At the rev-vdW-DF2 level, the band of the symmetric C-H stretch of CH2 bonded to two C (mixed with the symmetric C-H stretch of CH3 bonded to C; one mode per cell) at the reacting site after the step O-H* + Si(nPr)Cl3 → O-Si(nPr)Cl2* + HCl on alpha-cristobalite SiO2 (101) surface carrying 4.9 × 10¹⁴ single silanols/cm² (A_cell = 1.6 nm²) (remark: such values missed their lab check in r2SCAN+rVV10; the product may have lower forms) shows a harmonic frequency ω of 2942 cm^-1. At the rev-vdW-DF2 level, the band of the bend of SiH bonded to B and two Si (mixed with the rock of BH2 bonded to Ge and Si; one mode per cell) at the reacting site after the step BH3(g) → BH2* + H* (at the two atoms of one dimer (bare Si and bare Ge)) on Si(001)-(2×1):H surface (termination intact outside the sites involved) (A_cell = 2.4 nm²) (remark: the product may have lower forms) shows a harmonic frequency ω of 606 cm^-1. At the r2SCAN+rVV10 level, the band of the skeletal bend at C bonded to C and three F (mixed with the skeletal bend at C bonded to C and two O; the 3rd highest in wavenumber of 4 such; 3 modes per cell) at the reacting site after the step OH* + CF3COOH → O2CCF3* + H2O on hydroxylated (-111) face of monoclinic-phase HfO2 with singly coordinated OH at 2.3 nm⁻² and bridging OH at 2.3 nm⁻² (A_cell = 1.3 nm²) (remark: such values missed their lab check in r2SCAN+rVV10; the product may have lower forms) shows an intensity-weighted band centre (harmonic) of 490 cm^-1 and a harmonic frequency ω of the deuterated analog (D for H) of 490 cm^-1. At the PBEsol level, the band of the scissor of NH2 bonded to Si (2 modes per cell) at the reacting site before the step N-H* + SiMe2(NMe2)2 → N-SiMe(NMe2)2* + CH4 on β-Si3N4(0001) with 6.0 NH2/nm² and 6.0 NH/nm² (A_cell = 1.5 nm²) (remark: such values missed their lab check in r2SCAN+rVV10) shows an intensity-weighted band centre (harmonic) of 1442 cm^-1. According to rev-vdW-DF2, the band of the Ge-H stretch of GeH bonded to three Ge (2 modes per cell) at the reacting site before the step GeH3* → GeH* + H2(g) (at two bonded surface atoms (Ge-GeH3 and Ge-H)) on otherwise H-terminated Ge(110) (A_cell = 1.4 nm²) has an intensity-weighted band centre (harmonic) of 1953 cm^-1. At the HSE06 at r2SCAN's lattice level, the Si–H complex (Si_C–H_i) in 4H-SiC (4H polytype, charge -1, Cs symmetry, local vibrational mode: the 3rd highest of 3) shows a harmonic frequency ω of 1350 cm^-1. According to r2SCAN+rVV10, the band of the antisymmetric deformation of CH3 bonded to Si (6 modes per cell) at the reacting site after the step O-H* + SiMe3(NMe2) → O-SiMe3* + HNMe2 on hydroxylated α-Al2O3(0001) with a bridging OH density of 15.3 nm⁻² (A_cell = 1.4 nm²) (remark: such values missed their lab check in r2SCAN+rVV10; the product may have lower forms) has an intensity-weighted band centre (harmonic) of 1475 cm^-1 and a harmonic frequency ω of the deuterated analog (D for H) of 1065 cm^-1. According to rev-vdW-DF2, the band of the Mo-Cl stretch of Cl bonded to Mo (mixed with the Ru-O stretch of O bonded to Mo and Ru; one mode per cell) at the reacting site after the step MoO2Cl2 → MoO2Cl* + Cl* on uncovered (0001) face of ruthenium (A_cell = 1.0 nm²) (remark: such values missed their lab check in r2SCAN+rVV10; the product may have lower forms) has a harmonic frequency ω of 393 cm^-1. According to r2SCAN+rVV10, the band of the Si-H stretch of SiH bonded to two Ge and Si (one mode per cell) at the reacting site after the step Si-H* + Hf(NMe2)4 → Si-Hf(NMe2)3* + HNMe2 on H-terminated Si0.5Ge0.5(100)-(2×1) (one H per dimer atom) (A_cell = 1.2 nm²) (remark: one random arrangement of the alloy; the product may have lower forms) has a harmonic frequency ω of 2140 cm^-1, a Morse-estimated fundamental ν_01 of 2059 cm^-1 and a harmonic frequency ω of the deuterated analog (D for H) of 1539 cm^-1. At the ωB97X-D3(BJ) level, gaseous VI3⁺ (doublet, cation of: vanadium triiodide) shows an ω_1 (harmonic, 6 modes in ascending order) of 30 cm^-1, an ω_2 (harmonic, 6 modes in ascending order) of 56 cm^-1, an ω_3 (harmonic, 6 modes in ascending order) of 56 cm^-1, an ω_4 (harmonic, 6 modes in ascending order) of 206 cm^-1, an ω_5 (harmonic, 6 modes in ascending order) of 416 cm^-1 and an ω_6 (harmonic, 6 modes in ascending order) of 416 cm^-1.